DFT results

rubidium strontium dysprosium chloride RbSrDyCl$_6$ [No. 163] / r2SCAN+rVV10 / in-plane (ab) hole effective mass 22 m_e / hole effective mass along the c axis 4.0 m_e
Cs3YU2Se6 [C2/m] / r2SCAN+rVV10 / effective hole mass parallel to b 12 m_e / effective hole mass along a direction 4° from the a axis 27 m_e
K6MgO4 [P63mc] / DFT-r2SCAN / in-plane (ab) hole effective mass 4.1 m_e / hole effective mass along the c axis 4.1 m_e
CrP2O6 [C2/c] / r2SCAN+U / m$_h$ at 11° to the (100) plane normal 8.0 m_e
Pr5Ta2O12 [C2/m] / DFT-r2SCAN / effective hole mass parallel to b 2.2 m_e / m* of holes at 2° from the c-axis 19 m_e
rubidium silver strontium bromide Rb$_2$Ag$_2$SrBr$_6$ [No. 12] / r2SCAN+rVV10 / effective hole mass parallel to b 0.79 m_e / effective mass of holes in a direction inclined at 2° to [10$\bar{1}$] 1.5 m_e / m* of holes at 22° from the normal to (001) 6.9 m_e
sodium cadmium oxide Na$_6$CdO$_4$ [No. 137] / DFT-r2SCAN / in-plane (ab) hole effective mass 8.7 m_e / hole effective mass along the c axis 16 m_e
C$_7$H$_8$BrNO$_2$S [No. 14] / r2SCAN+rVV10 / m* of holes at 3° from the c-axis 8.5 m_e / m$_h$ at 3° to the (100) plane normal 18 m_e / effective hole mass parallel to b 26 m_e
thallium mercury ruthenium oxide TlHgRu$_2$O$_8$ [No. 12] / DFT-r2SCAN / effective hole mass along a direction 11° from the a axis 1.3 m_e / effective hole mass parallel to b 2.1 m_e / m* of holes at 11° from the normal to (001) 6.7 m_e
Eu$_2$AtBr$_3$ [No. 186] / r2SCAN+rVV10 / in-plane (ab) hole effective mass 17 m_e
C6H16ClN [P31c] / r2SCAN+rVV10 / hole effective mass along the c axis 0.75 m_e
C$_{10}$H$_{12}$Cl$_2$CuN$_4$O$_2$ [No. 2] / r2SCAN+rVV10 / effective mass of holes in a direction inclined at 3° to [1$\bar{1}$0] 4.7 m_e